compound  symmetry  theory  bulk modulus K [GPa]
Co$_2$NbGe$_2$  P4/mbm, No. 127  GGA-PBEsol  206
cerium manganese boride CeMn3B2  P6/mmm  PET-OMat-S (machine-learned potential)  151
Ti$_2$Co$_3$Al$_3$  P4mm, No. 99  EAM (force field)  102
Pt$_4$Zn$_3$Al  I4/mmm, No. 139  HSE  191
TaCoNi  Cmcm  HSE  252
CaCu$_2$O$_3$  Cmmm, No. 65  MACE-MPA-0 (machine-learned potential)  102
A15 V$_3$Pt  -  r²SCAN  236
IrCu$_4$Ag  P3m1, No. 156  MACE-MPA-0 (machine-learned potential)  143